crystal  space group  system  method  remark  result
ScSbSe3  -  sheet, +1.6% biaxial strain in its plane  DFT-LDA  -  lowest zone-centre optic mode frequency (negative when imaginary) 59.67 cm-1
Hf5Mn4Ru  P4/mmm  -  SevenNet-0 (machine-learned potential)  -  lowest zone-centre optic mode frequency (negative when imaginary) 25.06 cm-1
LaAgSb  No. 194  -  DFT (PBEsol)  -  lowest zone-centre optic mode frequency (negative when imaginary) 43.09 cm-1
PbZn3S2Se2  No. 35  -  DFT (PBEsol)  -  lowest zone-centre optic mode frequency (negative when imaginary) 34.70 cm-1; average high-frequency dielectric constant 8.332; directionally averaged long-wavelength refractive index 2.887
Mg2LaWO6  No. 146  -  SevenNet-0 (machine-learned potential)  -  lowest zone-centre optic mode frequency (negative when imaginary) -295.8 cm-1
Sc2IrCrO8  No. 65  -  PET-OMat-S (machine-learned potential)  -  lowest zone-centre optic mode frequency (negative when imaginary) 144.3 cm-1
V3IrN  Pm-3m  -  PET-OMat-S (machine-learned potential)  -  lowest zone-centre optic mode frequency (negative when imaginary) 117.4 cm-1
β-GeS2  No. 14  -  DFT-LDA  -  lowest zone-centre optic mode frequency (negative when imaginary) 25.00 cm-1
Mg6ZnGa2  No. 189  -  DFT (PBEsol)  -  lowest zone-centre optic mode frequency (negative when imaginary) 66.71 cm-1
C4H5BrN2O  P-1  at 1 GPa  r2SCAN+D3(BJ)  -  lowest zone-centre optic mode frequency (negative when imaginary) 39.42 cm-1
gray As  R-3m  +1% uniaxial strain along [1-100]  PET-OMAD-S+D3(BJ) (machine-learned potential)  doubtful: it relaxed to a cell whose proportions differ from the given one's by over 8%  lowest zone-centre optic mode frequency (negative when imaginary) 138.4 cm-1
SnGe4Si7  No. 8  -  PET-OMat-S (machine-learned potential)  -  lowest zone-centre optic mode frequency (negative when imaginary) 61.43 cm-1
BaLa5O8  No. 82  -  SevenNet-0 (machine-learned potential)  -  lowest zone-centre optic mode frequency (negative when imaginary) 51.85 cm-1
Ru4IrNi  P3m1  -  PET-OMat-S (machine-learned potential)  -  lowest zone-centre optic mode frequency (negative when imaginary) 74.20 cm-1
In2BP2As  No. 8  -  MACE-MPA-0 (machine-learned potential)  -  lowest zone-centre optic mode frequency (negative when imaginary) 61.76 cm-1
B3AlN3As  No. 25  -  PET-OMat-S (machine-learned potential)  -  lowest zone-centre optic mode frequency (negative when imaginary) 78.66 cm-1